DFT results

* ordered PbGe$_{0.2}$Sn$_{0.8}$ [R3m]: LDA heat of formation 0.20 eV atom⁻¹
* Y4HfN5 [I4/m]: HSE06 (remark: doubtful: it includes the strain energy of another functional's geometry) heat of formation -1.91 eV atom⁻¹
* Na$_{2}$Pt$_{3}$O$_{4}$ [Immm]: LAK (remark: doubtful: it includes the strain energy of another functional's geometry) heat of formation -1.08 eV atom⁻¹
* UNi$_{4}$Al [F-43m]: rMS-RPBEl heat of formation -0.31 eV atom⁻¹
* Cu$_{3}$Sn$_{2}$Sb [P4/mmm]: LAK (remark: doubtful: it includes the strain energy of another functional's geometry) heat of formation 0.41 eV atom⁻¹
* Cd$_{3}$SSe$_{2}$ [P3m1]: r2SCAN heat of formation -0.76 eV atom⁻¹
* Sn$_{3}$ZrS$_{4}$Se$_{4}$ [P2/m]: rev-vdW-DF2 heat of formation -0.66 eV atom⁻¹
* CePt$_{2}$Zn$_{3}$ [P6/mmm]: WC (remark: doubtful: it includes the strain energy of another functional's geometry) heat of formation -0.65 eV atom⁻¹
* VRuCoGa [F-43m]: SevenNet-l3i5 (machine-learned potential) heat of formation -0.38 eV atom⁻¹
* Ca$_{2}$LaPt$_{2}$PdPb$_{3}$ [Amm2]: LDA (remark: doubtful: it includes the strain energy of another functional's geometry) heat of formation -0.79 eV atom⁻¹
* Hf$_{4}$Mo [Fmmm]: rev-vdW-DF2 (remark: doubtful: it includes the strain energy of another functional's geometry) heat of formation 0.11 eV atom⁻¹
* MgScAl$_{6}$ [P4/mmm]: PET-OMat-S (machine-learned potential) heat of formation -0.20 eV atom⁻¹
* Cd$_{2}$ZnO$_{2}$Cl$_{2}$ [C2/m]: r2SCAN heat of formation -1.32 eV atom⁻¹
* Mg2Zr2PdPtIn2 [P-4m2]: SevenNet-l3i5 (machine-learned potential) heat of formation -0.48 eV atom⁻¹
* Hf$_{3}$Ti$_{3}$Ni$_{4}$Zn$_{2}$ [I4/mmm], I4/mmm configuration, 100% heteroatomic pairs: r2SCAN heat of formation -0.29 eV atom⁻¹
* Sr2SnTe3 [P-3m1]: LDA heat of formation -1.23 eV atom⁻¹